Computed values

formula; system; functional; remark; thermochemical threshold at 0 K [eV]
electron-impact ion-pair formation from gas-phase PF4 giving PF3⁺ and F⁻; -; r2SCAN-D4//ωB97X-D3(BJ); not checked against measurements; 10.45
gas-phase DEA pathway of CoCl2(NH2) with CoCl2⁻ as the ionic fragment and NH2 as the neutral fragment; -; B2GP-PLYP-D3(BJ)//ωB97X-D3(BJ); "not checked against measurements; an electronic state is unsure; spin-contaminated"; -1.69
the gas-phase dissociative electron attachment e⁻ + RuO3F2 → RuO3F + F⁻; -; r2SCAN-D4//ωB97X-D3(BJ); "not checked against measurements; the double hybrid and the other functionals disagree"; -1.01
gas-phase ion-pair formation e⁻ + n-C5H12 → CH3CH2CHCH2CH3⁺ + H⁻ + e⁻; parent molecule: pentane; r2SCAN-D4//ωB97X-D3(BJ); not checked against measurements; 10.39
gas-phase dissociative electron attachment e⁻ + PH(iPr) → PH⁻ + iPr; -; B2GP-PLYP-D3(BJ)//ωB97X-D3(BJ); not checked against measurements; 1.70
gas-phase negative ion formation via e⁻ + IrCl(OH) → Ir(OH) + Cl⁻; -; PBE0-D3(BJ)//ωB97X-D3(BJ); not checked against measurements; 0.55
electron-impact ion-pair formation from gas-phase YCl2 giving YCl⁺ and Cl⁻; -; B2GP-PLYP-D3(BJ)//ωB97X-D3(BJ); not checked against measurements; 7.95
gas-phase reaction e + MgCl → Mg⁺ + Cl + 2e; -; B2GP-PLYP-D3(BJ)//ωB97X-D3(BJ); not checked against measurements; 10.78
gas-phase dissociative electron attachment e⁻ + Zr(NH2)3(NMe2) → Zr(NH2)3 + NMe2⁻; -; r2SCAN-D4//ωB97X-D3(BJ); not checked against measurements; 3.08
gas-phase reaction e + SiCl2(OSiH3) → SiCl(OSiH3) + Cl⁺ + 2e; -; B2GP-PLYP-D3(BJ)//ωB97X-D3(BJ); not checked against measurements; 15.66
ionizing collision of an electron with a free TeO molecule yielding Te + O⁺ + 2e; -; CCSD(T)//ωB97X-D3(BJ); not checked against measurements; 17.18
gas-phase ion-pair formation e⁻ + iPr-fmd → (CH3)2CHNCH⁻ + NiPr⁺ (rearranged) + e⁻; parent molecule: the neutral radical of the N,N'-diisopropylformamidinato ligand; ωB97M-V//ωB97X-D3(BJ); not checked against measurements; 9.38
gas-phase negative ion formation via e⁻ + SbFBr2 → SbFBr⁻ + Br; -; ωB97M-V//ωB97X-D3(BJ); "not checked against measurements; a ground state's spin is unsure"; 1.06
SnF3⁺ + F + 2e⁻ channel in electron ionization of gaseous SnF4; -; CCSD(T)//ωB97X-D3(BJ); not checked against measurements; 14.77
Rh(PF3)⁺ + Cl + 2e⁻ channel in electron ionization of gaseous RhCl(PF3); -; B2GP-PLYP-D3(BJ)//ωB97X-D3(BJ); "not checked against measurements; a ground state's spin is unsure"; 10.95
the gas-phase dissociative electron attachment e⁻ + CCl2Br → CCl2⁻ + Br; -; CCSD(T)//ωB97X-D3(BJ); not checked against measurements; 0.55
CF2⁺ formation from an isolated C2F4 molecule (e⁻ + C2F4 → CF2 + CF2⁺ + 2e⁻); parent molecule: tetrafluoroethylene; PBE0-D3(BJ)//ωB97X-D3(BJ); -; 14.41
gas-phase reaction e + SeO → Se⁺ + O + 2e; -; r2SCAN-D4//ωB97X-D3(BJ); not checked against measurements; 14.44
the gas-phase dissociative electron attachment e⁻ + InH2(OSiMe3) → InH2 + OSiMe3⁻; -; PBE0-D3(BJ)//ωB97X-D3(BJ); not checked against measurements; 1.20
the gas-phase dissociative electron attachment e⁻ + TiF2(NH2) → TiF2 + NH2⁻; -; PBE0-D3(BJ)//ωB97X-D3(BJ); not checked against measurements; 3.48
gas-phase dissociative ionization e⁻ + Zn(CH2Ph)Cl → ZnCl⁺ + CH2Ph + 2 e⁻; -; r2SCAN-D4//ωB97X-D3(BJ); not checked against measurements; 11.54
gas-phase ion-pair formation e⁻ + TaCl4(NMe2) → TaCl4⁺ + NMe2⁻ + e⁻; -; B2GP-PLYP-D3(BJ)//ωB97X-D3(BJ); not checked against measurements; 10.02
gas-phase dissociative electron attachment e⁻ + AsCl2(NHMe) → AsCl2⁻ + NHMe; -; r2SCAN-D4//ωB97X-D3(BJ); "not checked against measurements; a ground state's spin is unsure"; 0.96
gas-phase dissociative ionization e⁻ + SiH2F(NsBu2) → SiH2F⁺ + NsBu2 + 2 e⁻; -; B2GP-PLYP-D3(BJ)//ωB97X-D3(BJ); not checked against measurements; 12.17